DFT results

With PET-OMat-S (machine-learned potential), we obtain for a Mo-for-Sc substitution (14-fold site) in Sc5Ge3 (No. 69) (1 of 20 replaced) a ΔE_sub of 1.07 eV.
Calculations on a Ga-for-Zn substitution in Zn2Ca3As4 (No. 12) (1 of 8 replaced) with r2SCAN yield a near-Fermi-level density of states (DOS, window half-width ≈ 0.4 eV) of 0.098 states/eV per atom.
With PBEsol, we obtain for Sn3GaPt2Sr2 (No. 1) a near-Fermi-level density of states (DOS, window half-width ≈ 0.4 eV) of 0.365 states/eV per atom.
Calculations on ilmenite SnMgO3 with HSE06+BSE yield a refractive index at λ = 589 nm from the Bethe–Salpeter equation of 2.020.
Calculations on the Ga3NiCo2 (10-10) surface (No. 164) (slab thickness = 3.5 Å) with PBEsol yield an average nearest-neighbour interatomic distance of 2.352 Å, a height difference between the highest and lowest nuclei in the film of 3.305 Å and a minimum distance between any two atoms of 2.321 Å.
Calculations on the AuFrSe (100) surface (No. 63) (slab thickness = 14.6 Å) with r2SCAN yield a calculated Eg^dir of 1.919 eV.
With LDA, we obtain for the Ag2Mn2AsS6 (110) surface (No. 12) (slab thickness = 15.2 Å) (remark: not the ground state) a WF of 4.97 eV.
Calculations on a Bi-for-Mg substitution in AlB2-type MgB2 (No. 191) (1 of 8 replaced) with r2SCAN-L yield a ΔE_sub of 4.02 eV.